Simulation summary

orthorhombic RbC8 [Fddd, #70], r2SCAN structure, axes a < b < c by r2SCAN with spin–orbit coupling => ρ₀λ product along a (constant mean free path approximation) 15.3 ×10⁻¹⁶ Ω m², resistivity–mean free path product for transport along b, constant-λ approximation 15.3 ×10⁻¹⁶ Ω m², ρ₀λ product along c (constant mean free path approximation) 181 ×10⁻¹⁶ Ω m², ρ0λ from the directionally averaged conductivity in the constant-mean-free-path approximation 22.0 ×10⁻¹⁶ Ω m²
rhombohedral La2Ir7 [R-3m, #166], r2SCAN structure by DFT (PBEsol) => ρ₀λ product along a (constant mean free path approximation) 14.4 ×10⁻¹⁶ Ω m², ρ₀λ product along c (constant mean free path approximation) 20.0 ×10⁻¹⁶ Ω m², ρ0λ from the directionally averaged conductivity in the constant-mean-free-path approximation 15.9 ×10⁻¹⁶ Ω m²
hexagonal Li2Pd [P6/mmm, #191], r2SCAN structure by DFT (r2SCAN) (remark: the lattice has imaginary phonons at 295 K in one or more functionals) => ρ₀λ product along a (constant mean free path approximation) 20.3 ×10⁻¹⁶ Ω m², ρ₀λ product along c (constant mean free path approximation) 7.32 ×10⁻¹⁶ Ω m², ρ0λ from the directionally averaged conductivity in the constant-mean-free-path approximation 12.7 ×10⁻¹⁶ Ω m²
hexagonal KAg2 [P63/mmc, #194], r2SCAN structure by hybrid DFT (HSE06) => ρ₀λ product along a (constant mean free path approximation) 19.6 ×10⁻¹⁶ Ω m², ρ₀λ product along c (constant mean free path approximation) 21.7 ×10⁻¹⁶ Ω m², ρ0λ from the directionally averaged conductivity in the constant-mean-free-path approximation 20.3 ×10⁻¹⁶ Ω m²
B19 AuCd by LAK (remark: not checked against measurements) => ρ₀λ product along a (constant mean free path approximation) 8.87 ×10⁻¹⁶ Ω m², resistivity–mean free path product for transport along b, constant-λ approximation 9.47 ×10⁻¹⁶ Ω m², ρ₀λ product along c (constant mean free path approximation) 9.58 ×10⁻¹⁶ Ω m², (ρ₀λ)_avg, average over transport directions, constant mean free path 9.30 ×10⁻¹⁶ Ω m²
ThCr2Si2-type BaRu2As2 [I4/mmm, #139], r2SCAN structure by hybrid DFT (HSE06) => ρ₀λ product along a (constant mean free path approximation) 28.5 ×10⁻¹⁶ Ω m², ρ₀λ product along c (constant mean free path approximation) 35.8 ×10⁻¹⁶ Ω m², ρ0λ from the directionally averaged conductivity in the constant-mean-free-path approximation 30.6 ×10⁻¹⁶ Ω m²
orthorhombic AuTe2I [Pmma, #51], r2SCAN structure, axes b < c < a by r2SCAN with spin–orbit coupling (remark: without dispersion, so weakly bound layers or chains may lie too far apart; its Fermi surface is small, so slight doping could change this greatly) => ρ₀λ product along a (constant mean free path approximation) 468 ×10⁻¹⁶ Ω m², resistivity–mean free path product for transport along b, constant-λ approximation 104 ×10⁻¹⁶ Ω m², ρ₀λ product along c (constant mean free path approximation) 176 ×10⁻¹⁶ Ω m², ρ0λ from the directionally averaged conductivity in the constant-mean-free-path approximation 172 ×10⁻¹⁶ Ω m²
L10 CuAu by RPBE (remark: not checked against measurements; the lattice has imaginary phonons at 295 K in one or more functionals) => ρ₀λ product along a (constant mean free path approximation) 7.91 ×10⁻¹⁶ Ω m², ρ₀λ product along c (constant mean free path approximation) 9.27 ×10⁻¹⁶ Ω m², (ρ₀λ)_avg, average over transport directions, constant mean free path 8.32 ×10⁻¹⁶ Ω m²
hexagonal ZrCo6Ge6 [P6/mmm, #191], r2SCAN structure by hybrid DFT (HSE06) => ρ₀λ product along a (constant mean free path approximation) 30.1 ×10⁻¹⁶ Ω m², ρ₀λ product along c (constant mean free path approximation) 7.88 ×10⁻¹⁶ Ω m², ρ0λ from the directionally averaged conductivity in the constant-mean-free-path approximation 15.5 ×10⁻¹⁶ Ω m²
tetragonal PdCu4 [P42/m, #84], r2SCAN structure by DFT (r2SCAN) => ρ₀λ product along a (constant mean free path approximation) 10.6 ×10⁻¹⁶ Ω m², ρ₀λ product along c (constant mean free path approximation) 8.69 ×10⁻¹⁶ Ω m², ρ0λ from the directionally averaged conductivity in the constant-mean-free-path approximation 9.86 ×10⁻¹⁶ Ω m²
LaAu [Cmcm], r2SCAN structure, axes a < c < b by LAK => ρ₀λ product along a (constant mean free path approximation) 15.1 ×10⁻¹⁶ Ω m², resistivity–mean free path product for transport along b, constant-λ approximation 17.1 ×10⁻¹⁶ Ω m², ρ₀λ product along c (constant mean free path approximation) 17.3 ×10⁻¹⁶ Ω m², ρ0λ from the directionally averaged conductivity in the constant-mean-free-path approximation 16.5 ×10⁻¹⁶ Ω m²
orthorhombic Rh2B [Pnma, #62], r2SCAN structure, axes b < a < c by DFT (r2SCAN) => ρ₀λ product along a (constant mean free path approximation) 11.5 ×10⁻¹⁶ Ω m², resistivity–mean free path product for transport along b, constant-λ approximation 10.9 ×10⁻¹⁶ Ω m², ρ₀λ product along c (constant mean free path approximation) 16.0 ×10⁻¹⁶ Ω m², ρ0λ from the directionally averaged conductivity in the constant-mean-free-path approximation 12.4 ×10⁻¹⁶ Ω m²
monoclinic Ca4Pd4Si3 [C2/c, #15], r2SCAN structure, axes b < c < a by r2SCAN with spin–orbit coupling => ρ0λ from the directionally averaged conductivity in the constant-mean-free-path approximation 29.9 ×10⁻¹⁶ Ω m²
tetragonal La3Nb2N6 [I4/mmm, #139], r2SCAN structure by r2SCAN with spin–orbit coupling => ρ₀λ product along a (constant mean free path approximation) 25.0 ×10⁻¹⁶ Ω m², ρ₀λ product along c (constant mean free path approximation) 531 ×10⁻¹⁶ Ω m², ρ0λ from the directionally averaged conductivity in the constant-mean-free-path approximation 36.7 ×10⁻¹⁶ Ω m²
hexagonal Tl [P63/mmc, #194], r2SCAN structure by DFT (r2SCAN) => ρ₀λ product along a (constant mean free path approximation) 13.2 ×10⁻¹⁶ Ω m², ρ₀λ product along c (constant mean free path approximation) 8.85 ×10⁻¹⁶ Ω m², ρ0λ from the directionally averaged conductivity in the constant-mean-free-path approximation 11.3 ×10⁻¹⁶ Ω m²
KCu2Se2 [I4/mmm], r2SCAN structure by DFT (PBEsol) => ρ₀λ product along a (constant mean free path approximation) 17.6 ×10⁻¹⁶ Ω m², ρ₀λ product along c (constant mean free path approximation) 93.4 ×10⁻¹⁶ Ω m², ρ0λ from the directionally averaged conductivity in the constant-mean-free-path approximation 24.1 ×10⁻¹⁶ Ω m²